Calculated properties

We ran r²SCAN+rVV10 on a free-standing (100) film of 6 cation layers cut from antipolar orthorhombic (Pbca) Hf0.5Zr0.5O2 (indexed on a 10.0 × 5.2 × 5.1 Å cell, Hf and Zr in alternate planes, with 2 HCl taken up on each face per 27 Å² cell) (remark: not checked against measurements; sensitive to the arrangement of H; the k-mesh can miss a band edge) and found that its bulk-referenced electron affinity (average of the two surfaces) is 4.38 eV.
We ran HSE06 on r²SCAN+rVV10 geometries on a free-standing (010) film of 6 cation layers cut from non-polar orthorhombic (Pbcn) HfO2 (indexed on a 4.9 × 5.7 × 5.2 Å cell, with 2 H2O taken up on each face per 25 Å² cell) (remark: not checked against measurements; it may have no barrier to the lower form; sensitive to the arrangement of H; only metastable; the k-mesh can miss a band edge) and found that its bulk-based electron affinity of the surface with the higher vacuum level is 1.02 eV and its χ (bulk CBM, lower-E_vac side) is 0.99 eV.